Calculations on a Ta interstitial defect in alpha-AlF<sub>3</sub> in R-3c, No. 167 with r2SCAN with HSE06 band edges yield a no. of unpaired e⁻ (charge +5) of 0.00, a no. of unpaired e⁻ (charge +4) of 1, a no. of unpaired e⁻ (charge +2) of 1, a no. of unpaired e⁻ (charge +1) of 2, a no. of unpaired e⁻ (charge 0) of 1 and a no. of unpaired e⁻ (charge -1) of 0.00.
Calculations on the (10-11) surface of ZrCu2P2 in P-3m1 (ending in Cu over P) with DFT (r2SCAN) yield a work function Φ of 4.21 eV.
Calculations on a C-on-P substitution in Sn<sub>2</sub>HgMgP<sub>4</sub> in I-4, No. 82 with hybrid DFT (HSE06) yield a (-/0) level relative to the valence band maximum of 0.03 eV and a (-/0) level's depth below the conduction band minimum of 1.32 eV.
Calculations on the (111) facet of SnAlRu<sub>2</sub> in Fm-3m, No. 225 (top layer a half-occupied layer of Sn, then Ru) with DFT (r2SCAN) yield a work function Φ of 4.46 eV.
With hybrid DFT (HSE06), we obtain for the (100) facet of pyrite-type PtP<sub>2</sub> in Pa-3, No. 205 (top layer P, then Pt, from the bulk band edges) an EA of 4.30 eV.
Calculations on a chemically disordered alloy of Cu<sub>3</sub>Sb<sub>0.125</sub>As<sub>0.875</sub>S<sub>4</sub> in I-42m, No. 121 with DFT (r2SCAN) yield a mean Sb–S NN distance of 2.41 Å and a mean As–S NN distance of 2.26 Å.
With DFT (r2SCAN), we obtain for the (110) surface of Pd5As in C2/m (ending in Pd over Pd, As, Pd, Pd and Pd) a work function Φ of 4.95 eV.
Calculations on a vacant Br site in LaSbS<sub>2</sub>Br<sub>2</sub> in P2<sub>1</sub>/c, No. 14 (site 4e at 0.42 0.12 0.37) with r2SCAN+rVV10 with HSE06 band edges (remark: further charges may be stable) yield a luminescence band width at room temperature for capture of a hole by the defect with charge 0 of 0.52 eV.
With CCSD(T) embedded in RPA+, we obtain for O-vacancy-assisted migration of O-site F in monoclinic ZrO<sub>2</sub> (+1 charge state) (remark: this method missed its lab check) a barrier height for (1 0 0) in-plane migration of 2.61 eV.
With r2SCAN with HSE06 band edges, we obtain for a N-on-Se substitution in roterbärite (PdCuBiSe<sub>3</sub>) (site 4a at 0.23 0.63 0.91, in the growth that favours it most) a defect formation energy at mid-gap of 3.37 eV.
Calculations on a vacant Ga site in wurtz-stannite GaCd<sub>2</sub>AgS<sub>4</sub> (in the growth that favours it most) with r2SCAN with HSE06 band edges (remark: further charges may be stable) yield a formation energy in the +3 charge state with the Fermi level at the valence band maximum of 1.04 eV, a formation energy in the +2 charge state with the Fermi level at the valence band maximum of 1.20 eV, a formation energy in the +1 charge state with the Fermi level at the valence band maximum of 1.50 eV, a formation energy in the -1 charge state with the Fermi level at the valence band maximum of 3.61 eV, a formation energy in the -2 charge state with the Fermi level at the valence band maximum of 5.36 eV and a formation energy in the -3 charge state with the Fermi level at the valence band maximum of 7.20 eV.
Calculations on the (111) surface of FeGa3 in P42/mnm (ending in half a plane of Ga over Ga, from the bulk band edges) with DFT (r2SCAN) yield an EA of 4.07 eV.
Calculations on an Al-on-Si substitution adjacent to a Cu interstitial defect in α-quartz SiO<sub>2</sub> with hybrid DFT (HSE06) yield a total magnetic moment in charge state +1 of 1 Bohr magnetons and a total magnetic moment in charge state 0 of 0 Bohr magnetons.
With r2SCAN with HSE06 band edges, we obtain for a Cl-on-O substitution in wakefieldite (VYO<sub>4</sub>) (in the growth that favours it most) (remark: further charges may be stable) a defect formation energy at mid-gap of 1.06 eV.
Calculations on the (001) facet of SbO<sub>5</sub>As in P2<sub>1</sub>2<sub>1</sub>2<sub>1</sub>, No. 19 (top layer 2 O, then Sb, from the bulk band edges) with DFT (r2SCAN) yield an ionization energy of 9.79 eV.
With hybrid DFT (HSE06), we obtain for a K-on-Ba substitution in MgBa<sub>2</sub>B<sub>6</sub>O<sub>12</sub> in R-3, No. 148 (remark: further charges may be stable) a (-/0) level relative to the valence band maximum of 0.65 eV and a (-/0) level's depth below the conduction band minimum of 6.54 eV.
With r2SCAN with HSE06 band edges, we obtain for F on S's site in MgSc2S4 in Fd-3m (in the growth that favours it most) a defect formation energy at mid-gap of 0.60 eV.
With r2SCAN with HSE06 band edges, we obtain for a Sn antisite on the Ti site in SnTiO<sub>4</sub> in Cm, No. 8 (site 2a at 0 0 0, in the growth that favours it most) (remark: Its formation energy is below zero at every Fermi level, so either the crystal takes up this defect in bulk, or a competing phase that would limit it isn't listed) a defect formation energy at mid-gap of -0.11 eV.
Calculations on a Mg-on-Be substitution in alpha-BeCl<sub>2</sub> (in the growth that favours it most) with r2SCAN+rVV10 with HSE06 band edges yield a defect formation energy at mid-gap of 0.76 eV.
Calculations on the (001) surface of Sc5HfN4 in C2/m (ending in half a plane of Sc over Sc and N) with DFT (r2SCAN) yield a work function Φ of 3.52 eV.
With r2SCAN with HSE06 band edges, we obtain for a H interstitial defect in Ti<sub>2</sub>O<sub>9</sub>P<sub>2</sub> in P-1, No. 2 a ZPL energy for hole capture by the 0 charge state of 3.49 eV, a d<sub>FC</sub> (hole capture, initial charge state 0) of 0.94 eV, an average phonon energy for hole capture in charge state 0 of 107 meV, a lower bound on the Huang–Rhys factor S for hole capture in charge state 0 of 8.7, a classical NMP hole-capture barrier (initial charge state 0) of 1.73 eV and a luminescence peak if a centre of charge 0 captures a hole radiatively of 2.55 eV.
With r2SCAN with HSE06 band edges, we obtain for a native Sr interstitial in Sr<sub>2</sub>TeF<sub>2</sub> in I4/mmm, No. 139 (remark: further charges may be stable) a ZPL energy for hole capture by the +1 charge state of 2.00 eV, a d<sub>FC</sub> (hole capture, initial charge state +1) of 0.92 eV, an average phonon energy for hole capture in charge state +1 of 13 meV, a lower bound on the Huang–Rhys factor S for hole capture in charge state +1 of 71.6, a classical NMP hole-capture barrier (initial charge state +1) of 0.31 eV and a luminescence peak if a centre of charge +1 captures a hole radiatively of 1.07 eV.
Calculations on a native O interstitial in Lu<sub>2</sub>Ge<sub>2</sub>O<sub>7</sub> in P-1, No. 2 with hybrid DFT (HSE06) (remark: further charges may be stable) yield a (2-/0) level relative to the valence band maximum of 1.90 eV and a (2-/0) level's depth below the conduction band minimum of 3.40 eV.
Calculations on a Li-on-Ca substitution in antifluorite Ca<sub>2</sub>Ge (in the growth that favours it most) with r2SCAN with HSE06 band edges yield a formation energy in the 0 charge state with the Fermi level at the valence band maximum of 1.10 eV and a formation energy in the -1 charge state with the Fermi level at the valence band maximum of 1.46 eV.